Computed values

- surface dissociation step Al(C₂H₅)Cl₂* + * → Al(C₂H₅)Cl* + Cl* on Al/Ni-terminated NiAl(110): rev-vdW-DF2 (remark: the saddle has no imaginary mode on a rigid slab) breaking Al-Cl bond distance at the TS 3.54 Å, net adsorbate charge at the transition state from Bader analysis -0.37 e, zero-point energy contribution to the forward activation barrier -0.01 eV
- reaction of AlCl* with H* forming Al* and HCl* on Al/Ir-terminated IrAl(110): rev-vdW-DF2 breaking Al-Cl bond distance at the TS 3.34 Å, dTS(Cl-H), forming bond 1.32 Å, ν‡ (magnitude of the imaginary frequency, fixed slab) 18 cm-1, net adsorbate charge at the transition state from Bader analysis 1.16 e, zero-point energy contribution to the forward activation barrier 0.00 eV
- cleavage of chlorine from surface-bound AlClI₂, with AlI₂ and Cl both staying adsorbed, on Al₃Ti(110) terminated by aluminum: rev-vdW-DF2 breaking Al-Cl bond distance at the TS 3.13 Å, ν‡ (magnitude of the imaginary frequency, fixed slab) 64 cm-1, net adsorbate charge at the transition state from Bader analysis -1.44 e, zero-point energy contribution to the forward activation barrier -0.01 eV
- the reaction AlCl* → Al* + Cl* on Al/Rh-terminated RhAl(110): rev-vdW-DF2 breaking Al-Cl bond distance at the TS 2.81 Å, ν‡ (magnitude of the imaginary frequency, fixed slab) 96 cm-1, net adsorbate charge at the transition state from Bader analysis 0.39 e, zero-point energy contribution to the forward activation barrier -0.02 eV